Computed values

Crystal	Symmetry	Theory	Remark	ΔH$_{mix}$ relative to Cs$_2$ScTlCl$_6$ (Fm$\bar{3}$m) and Rb$_2$ScTlCl$_6$ (Fm$\bar{3}$m) [meV per atom]
CsRbScTlCl6	F-43m	rSCAN	doubtful: it includes the strain energy of another functional's geometry	0.096